Calculated properties

Q: What does r2SCAN give for the substitutional Mn-Cl pair (both on Cu sites) in copper in Fm-3m (108-site cell, d_pair = 3.74 Å, site-to-site distance 3.57 Å, 4 host neighbors in common)?
A: The minimum Cl-Cu distance is 2.53 Å and the off-center displacement of Cl is 0.14 Å.